Simulation summary

r²SCAN gives Mg4Au2In (R-3m) an electric field gradient Vzz at In of 0.44 ×10²¹ V/m², an asymmetry parameter of the electric field gradient at In of 0.00, an absolute value of eQV_zz/h at the indium nucleus of 8.22 MHz and a highest NQR transition frequency for In of 1.37 MHz.
r²SCAN+rVV10 predicts that CaN₄H₁₆B₂ (C2/m) has an electric field gradient Vzz at Ca of 1.66 ×10²¹ V/m², an asymmetry parameter of the electric field gradient at Ca of 0.83, an absolute value of eQV_zz/h at the calcium nucleus of 1.64 MHz, a highest NQR transition frequency for Ca of 0.324 MHz, an electric field gradient Vzz at B of -0.30 ×10²¹ V/m² and an asymmetry parameter of the electric field gradient at B of 0.95.
r²SCAN gives SrZnSn(PO4)2 (P-1) an electric field gradient Vzz at Sr of 8.02 ×10²¹ V/m², an asymmetry parameter of the electric field gradient at Sr of 0.80, an absolute value of eQV_zz/h at the strontium nucleus of 59.2 MHz, a highest NQR transition frequency for Sr of 9.33 MHz, an electric field gradient Vzz at Zn of 6.43 ×10²¹ V/m² and an asymmetry parameter of the electric field gradient at Zn of 0.47.
r²SCAN+rVV10 predicts that Rb₂GeBr₂Cl₄ (I4/mmm) has an electric field gradient Vzz at Cl of 19.6 ×10²¹ V/m², an asymmetry parameter of the electric field gradient at Cl of 0.02, an absolute value of eQV_zz/h at the chlorine nucleus of 38.8 MHz and a highest NQR transition frequency for Cl of 19.4 MHz.
r²SCAN gives InZnRhBa (R3m) an electric field gradient Vzz at Ba of -13.3 ×10²¹ V/m², an asymmetry parameter of the electric field gradient at Ba of 0.00, an absolute value of eQV_zz/h at the barium nucleus of 75.9 MHz, a highest NQR transition frequency for Ba of 37.9 MHz, an electric field gradient Vzz at Rh of 3.47 ×10²¹ V/m² and an asymmetry parameter of the electric field gradient at Rh of 0.00.
r²SCAN predicts that Al₇Pd₅Y (Imm2) has an electric field gradient Vzz at Y of -2.78 ×10²¹ V/m² and an asymmetry parameter of the electric field gradient at Y of 0.63.
r²SCAN+U gives SrCrSnP₃O₁₂ (R3̄) an electric field gradient Vzz at P of -2.06 ×10²¹ V/m² and an asymmetry parameter of the electric field gradient at P of 1.
r²SCAN+U+rVV10 predicts that CuPO₃F·2H₂O (P2₁/c) has an electric field gradient Vzz at F of 16.9 ×10²¹ V/m² and an asymmetry parameter of the electric field gradient at F of 0.03.
r²SCAN gives ZnGa8Al2 (P4/mmm) an electric field gradient Vzz at Zn of 1.55 ×10²¹ V/m², an asymmetry parameter of the electric field gradient at Zn of 0.00, an absolute value of eQV_zz/h at the zinc nucleus of 4.56 MHz, a highest NQR transition frequency for Zn of 1.37 MHz, an electric field gradient Vzz at Al of 0.07 ×10²¹ V/m² and an asymmetry parameter of the electric field gradient at Al of 0.00.
r²SCAN+rVV10 predicts that AgGaSnS4 (I-4) has an electric field gradient Vzz at Ag of 3.34 ×10²¹ V/m², an asymmetry parameter of the electric field gradient at Ag of 0.00, an electric field gradient Vzz at Ga of 2.29 ×10²¹ V/m², an asymmetry parameter of the electric field gradient at Ga of 0.00, an absolute value of eQV_zz/h at the gallium nucleus of 9.47 MHz and a highest NQR transition frequency for Ga of 4.73 MHz.
r²SCAN predicts that ordered Sr₀.₅Ca₀.₅MoO₄ (I4̄m2) has an electric field gradient Vzz at Sr of 5.59 ×10²¹ V/m², an asymmetry parameter of the electric field gradient at Sr of 0.00, an absolute value of eQV_zz/h at the strontium nucleus of 41.2 MHz, a highest NQR transition frequency for Sr of 6.87 MHz, an electric field gradient Vzz at Ca of 1.69 ×10²¹ V/m² and an asymmetry parameter of the electric field gradient at Ca of 0.00.
r²SCAN+U gives USr₆O₈ (Fm3̄m) an electric field gradient Vzz at Sr of 5.03 ×10²¹ V/m², an asymmetry parameter of the electric field gradient at Sr of 0.58, an absolute value of eQV_zz/h at the strontium nucleus of 37.1 MHz and a highest NQR transition frequency for Sr of 6.01 MHz.